DFT results

Dissolved Ag in RuSi in Pm-3m (rich limits set by the pure elements or spontaneous vacancies, ignoring other compounds) was studied in PBEsol on r²SCAN geometries (remark: the same calculation in r2SCAN missed its lab check; may not be converged with the cell's size; this route is in doubt), where its equilibrium activation energy of diffusion by Ru vacancies, from its most stable site (Ru-rich) equals 6.68 eV, its equilibrium activation energy of diffusion by Si vacancies, from its most stable site (Ru-rich) equals 2.71 eV, its equilibrium activation energy of diffusion by Ru vacancies, from its most stable site (Si-rich) equals 4.03 eV and its equilibrium activation energy of diffusion by Si vacancies, from its most stable site (Si-rich) equals 3.74 eV.